DFT results

Compound	Theory	Remark	Result
GaN with a Pr0.7Zr0.3ON0.43 overlayer	DFT-r2SCAN	a learned potential made the glass	gate insulator density ρ_ins 5.902 g/cc; insulator ε_∞ 5.019
Cmcm Gd3NbO7(010) on Pmc21 AlGaN2(100) [wurtzite (11-20)]	r2SCAN+rVV10	-	work of separation 1.50 J/m2; minimum atom–atom distance between film and substrate 1.73 angstrom; interfacial dipole energy 0.28 eV
Cu2SiSe3(010)/RbLaO2(10-14) stack	r2SCAN+rVV10	-	work of separation 0.93 J/m2; minimum atom–atom distance between film and substrate 1.61 angstrom; interfacial dipole energy 2.54 eV
Cs2TeBr6(111)/Bi2Te3(0001) stack	r2SCAN+rVV10	-	work of separation 0.22 J/m2; minimum atom–atom distance between film and substrate 3.78 angstrom; interfacial dipole energy -0.16 eV
Pd7Se2(100)/WS2(0001)	r2SCAN+rVV10 with HSE06 band edges	this method failed a lab check: a barrier's change between two metals on one substrate	electron injection barrier 0.85 eV; hole injection barrier 0.66 eV
junction between InAlN (In content 37.5%) and AlGaN (Al content 56.25%), coherently strained to (0001)-oriented GaN	HSE06 + spin-orbit coupling	-	conduction band discontinuity ΔE_c (positive if higher in Al0.5625Ga0.4375N) 1.085 eV; calculated band gap of In0.375Al0.625N 2.795 eV; calculated band gap of Al0.5625Ga0.4375N 4.217 eV
Pnma Ru4Si3(001) on Fm-3m LiF(100)	r2SCAN+rVV10	-	minimum atom–atom distance between film and substrate 2.52 angstrom; interfacial dipole energy 1.10 eV
Ni3Se2(01-12)/CdGeAs2(101) stack	r2SCAN+rVV10	-	minimum atom–atom distance between film and substrate 2.28 angstrom; interfacial dipole energy 0.31 eV